Simulation summary

* amorphous-phase InGaZnO4, In atom (bonded to 5 O; to 6 O without the defect; 2.45 Å from the defect) at an O vacancy (charge +2; the missing O was bonded to 2 In, 1 Ga and 1 Zn; nearest metals In at 2.3 Å, Zn at 2.4 Å, In at 2.5 Å, Ga at 2.8 Å and Zn at 3.3 Å): LAK on r2SCAN geometries (remark: such values missed their lab check, which had only other elements; a learned potential made the glass) quadrupole coupling C_Q of ¹¹⁵In 232 MHz